First-principles data

- SnMnS₄ (space group P2/m), +1.5% shear strain between [010] and [001]: r2SCAN+rVV10 density of states within about 0.2 eV of the Fermi level 0.045 states/eV per atom, spin polarisation near the Fermi level 34.18 %, largest spin moment on one atom 3.203 μB, energy relative to the unstrained cell 0.760 meV/atom, shear stress 0.785 GPa
- Ag₂Mo (space group R3̄m): HSE06 lowest optical phonon at the zone centre (negative if imaginary) 57.22 cm⁻¹
- K₄Na₂AsBi (space group P6̄m2): PBEsol shear modulus (Hill average) 9.30 GPa, Young's modulus (Hill average) 23.16 GPa, elastic constant C11 30.09 GPa, elastic constant C12 10.93 GPa, elastic constant C13 6.79 GPa, elastic constant C33 27.56 GPa
- NbMnLaO₆ (space group P312): PBEsol hole mass (harmonic mean over directions) 1.950 m_e, shear modulus (Hill average) 53.85 GPa, Young's modulus (Hill average) 144.3 GPa, elastic constant C11 263.7 GPa, elastic constant C12 132.2 GPa, elastic constant C13 104.9 GPa
- SnTaTiSe₆ (space group P3m1), on the lattice of HfTaSnSe6: r2SCAN calculated band gap 0.0 eV
- GaPS₂Se₂ (space group C2): PBEsol electron effective mass 0.64 electron masses
- AlInZnSe₃S (space group P1): PBEsol hole mass (harmonic mean over directions) 0.345 m_e, shear modulus (Hill average) 21.74 GPa, Young's modulus (Hill average) 54.88 GPa, highest zone-centre vibration of the computed cell 411.8 cm⁻¹, energy of mixing from ZnInAlS4 and ZnInAlSe4 in the I-4 structure 2.698 meV/atom, Poisson's ratio (Hill average) 0.262
- AuScCa₂O₆ (space group Fm3̄m): vdW-DF3-opt1 volume 12 Å³ per atom
- HgMgLi₂N₂ (space group R3m): CAM-B3LYP calculated band gap 3.3 eV
- RhZrTa₄ (space group P4/mmm): HISS calculated band gap 0.0 eV
- PtTeI₂ (space group P2₁/m): r2SCAN+rVV10 mean distance from the I site to its first shell of neighbours 2.761 Å
- SnSi₂CGe₂ (space group Imm2): r2SCAN+rVV10 (remark: doubtful: it includes the strain energy of another functional's geometry) formation energy 0.4 eV per atom
- Nb₂ZrTe₆ (space group P3̄1m): HISS density of states within about 0.2 eV of the Fermi level 0.504 states/eV per atom
- CuWNbTa (space group P4mm): r2SCAN resistivity from phonons at 300 K (in the basal plane) 33.96 μΩ cm, resistivity from phonons at 300 K (along c) 29.83 μΩ cm, electron-phonon coupling constant λ 0.713, electrons' mean free path at 300 K 3.566 nm
- NiRhMg₄ (space group P4/mmm): PBEsol formation energy -0.2 eV per atom
- Sn₂PtSrSi (space group I4mm): HSE06 density of states within about 0.2 eV of the Fermi level 0.215 states/eV per atom
- Ru₃MnSc₂Si₄ (space group C222): r2SCAN formation energy -0.8 eV per atom
- Mn₂CaP₂ (space group P3̄m1), +1.5% uniaxial strain along [0001]: r2SCAN lowest optical phonon at the zone centre (negative if imaginary) 133.4 cm⁻¹
- MoSnS₄ (space group Pm): LAK (remark: doubtful: it includes the strain energy of another functional's geometry) formation energy -0.4 eV per atom
- CrY₂N (space group R3̄m), +3% biaxial strain in the (0001) plane: r2SCAN lowest optical phonon at the zone centre (negative if imaginary) 77.43 cm⁻¹
- CdScCsI₆ (space group P312): r2SCAN (remark: doubtful) electron effective mass 1.18 electron masses
- PdIrSi₂ (space group Pmc2₁): r2SCAN formation energy -0.7 eV per atom
- CaF2-type cobalt disilicide: r2SCAN density of states within about 0.2 eV of the Fermi level 0.325 states/eV per atom, mean Fermi velocity 7.856 10⁵ m/s
- PbSnSr₂Si (space group Pm): r2SCAN volume 31 Å³ per atom
- TiCuAl2 (space group R3m): optB86b-vdW density of states within about 0.2 eV of the Fermi level 0.429 states/eV per atom
- calcium indium oxide (space group Cmcm), +1.5% biaxial strain in the (100) plane: PBEsol volume 13 Å³ per atom
- ZnWNbTa (space group I4/mmm): PBEsol longitudinal speed of sound in a polycrystal 4.937 km/s, transverse speed of sound in a polycrystal 2.625 km/s, elastic Debye temperature 345.8 K
- Ti3N4 (space group Pnma): r2SCAN calculated smallest direct gap 0.375 eV
- GaPO4 (space group C2221): PBEsol (remark: without LO-TO splitting) highest zone-center phonon 1157 cm⁻¹
- MoWTaAg (space group Pmmm): PBEsol lowest optical phonon at the zone centre (negative if imaginary) 89.13 cm⁻¹, electron-phonon coupling constant λ 0.725, electrons' mean free path at 300 K 3.827 nm
- strontium hafnium oxide (space group R3̄), +2% biaxial strain in the (0001) plane: HSE06+BSE refractive index at 589 nm with excitons 2.010
- AuNbTi (space group P4/nmm), +0.8% uniaxial strain along [100]: MACE-MPA-0 (machine-learned potential) lowest optical phonon at the zone centre (negative if imaginary) 76.76 cm⁻¹